DFT results

r2SCAN+rVV10 predicts that the etch step (*O)3SiF + ClF3(g) → (*O)2SiF2 + *OClF2 (ClF3 breaking the Si-O back bond) on amorphous SiO<sub>2</sub> with a surface OH density of 4.1 nm⁻² (cleavage of the 1.63 Å bond of the Si initially coordinated by F at 1.59 Å and O at 1.60, 1.61 and 1.63 Å, cell area 1.45 nm²) (remark: not checked against measurements; one patch of a glass that a learned potential made; one site of one small amorphous model; the reference surface relaxed to a lower form; the surface is metastable, as it has a lower form) has an energy of adsorption before reaction (negative = favourable) of -0.76 eV and a product energy relative to the separated reactants of -1.34 eV.
HSE06-D3(BJ)//r2SCAN+rVV10 predicts that the etch step (*Si)3Si• + C2F6(g) → (*Si)3SiF + CF3(CF2)(g) (the dangling bond taking F from C2F6) on Si(111) covered by 1 ML F (one per top Si atom) (1.15 nm² slab cell) (remark: not checked against measurements) has an adsorption energy of the reactant in the initial state, negative when bound of -0.20 eV, a reaction energy from the separated reactants to the separated products of -0.26 eV, a reaction energy before product desorption, relative to the separated reactants of -0.39 eV and a desorption energy of the volatile product of 0.13 eV.